1. potassium nickel vanadium fluoride (K₂NiVF₈) [#13]: PBE+U enthalpy of formation -2.90 eV atom⁻¹
2. GeHfCSn [#156]: WC (remark: doubtful: it includes the strain energy of another functional's geometry) enthalpy of formation 0.43 eV atom⁻¹